Simulation summary

We ran r²SCAN on delafossite CuGaO2 (R-3m) and found that its heat of formation is -1.51 eV atom⁻¹. When Cu2ZnSiSe3S (Cm) is calculated with HSE06, the heat of formation is -0.58 eV atom⁻¹. Experimentally, MgB12 (phase not stated) has a formation enthalpy of -221.8 kJ/mol (298 K). When MgB12 (Fm-3m) is calculated with r²SCAN, the heat of formation is -0.01 eV atom⁻¹. We ran r2SCAN+U on Mg3Fe4V6O24 (P-1, no. 2) and found that its heat of formation is -2.32 eV atom⁻¹. When Hf4BN2 (Cmcm, no. 63) is calculated with r²SCAN, the heat of formation is -1.33 eV atom⁻¹. When Ca2PtIrO6 (C2/m, no. 12) is calculated with r²SCAN, the heat of formation is -1.86 eV atom⁻¹. As measured, Hg3(AsO4)2 (P21/c) has a formation enthalpy of -1271 kJ/mol (298 K). We ran HSE06 on Hg3(AsO4)2 (Cmce, no. 64) and found that its heat of formation is -0.81 eV atom⁻¹. When Nb5W3 (R-3m, no. 166) is calculated with r²SCAN, the heat of formation is -0.03 eV atom⁻¹. When CeVO4F (C2/m, no. 12) is calculated with r2SCAN+U, the heat of formation is -3.12 eV atom⁻¹. When Sr3Ag11 (Immm, no. 71) is calculated with r²SCAN, the heat of formation is -0.19 eV atom⁻¹. When Li2TeO4 (P4122, no. 91) is calculated with r2SCANh, the heat of formation is -1.67 eV atom⁻¹. When CaLaN4 (I41/amd, no. 141) is calculated with r²SCAN, the heat of formation is -0.79 eV atom⁻¹. When NiVO4 (C2/c, no. 15) is calculated with HSE06, the heat of formation is -1.78 eV atom⁻¹. When BaRh6B4 (P6/mmm, no. 191) is calculated with r²SCAN, the heat of formation is -0.43 eV atom⁻¹. We ran r2SCANh on SrGa2O4 (P21/c) and found that its heat of formation is -2.48 eV atom⁻¹. We ran r²SCAN on Cu2ZnSiTe2S2 (C2, no. 5) and found that its heat of formation is -0.41 eV atom⁻¹.